Computed values

We ran DFT-LDA on W3VSe8 (P-6m2) (remark: doubtful: it includes the strain energy of another functional's geometry) and found that its formation energy is -0.62 eV/atom.